Measurements on TeO2 (P41212) find a cohesive energy of 241.8 kcal/mol. Measurements on TeO2 (tetragonal 422, P41212) find a density of 5990 kg/m³. At the r²SCAN level, TeO2 (Ia-3, #206) shows a density of 5.52 g/cm³, an energy above competing phases of 66 meV/atom and a cohesive energy of 3.64 eV/atom.
At the r²SCAN level, BaCu4S3 (P4/mmm, #123) shows a density of 5.87 g/cm³ and a cohesive energy of 4.05 eV/atom.